MgAlSi [Pnma, No. 62], monocrystalline with (010) top facet, current flow in the plane of that facet and normal to [100], zero surface specularity by r2SCAN + a Boltzmann size-effect model (remark: not checked against measurements; its bulk resistivity comes from a calculation that missed its lab check) -> 295 K resistivity of a square nanowire, 5 nm × 5 nm cross-section 34.4 μΩ-cm, 295 K resistivity of a square nanowire, 10 nm × 10 nm cross-section 23.0 μΩ-cm, 295 K resistivity of a square nanowire, 20 nm × 20 nm cross-section 16.7 μΩ-cm
NiAl [Pm-3m], Ru on Ni's site, rich limits set by the pure elements or spontaneous vacancies, ignoring other compounds by r2SCAN meta-GGA (remark: not checked against measurements) -> dissolution energy of Ru from bulk Ru (Ni-rich) -0.09 eV, dissolution energy of Ru from bulk Ru (Al-rich) -1.14 eV